Task: estimate the MACE-MPA-0 (machine-learned potential) result for MgCdSe2O8 [C2/m, no. 12].
Answer: bulk elastic modulus 53 GPa